compound	space group	method	volume [Å³/atom]
PdCs₂S₂	Immm, #71	r2SCAN+SOC	29.4
Ba2CuGe2O7	P-421m	MACE-MPA-0 (machine-learned potential)	17.0
ZnCu4NiSe8	R3m	DFT-r2SCAN	19.2
Al₃CuAg	I4mm, #107	EAM (force field)	15.9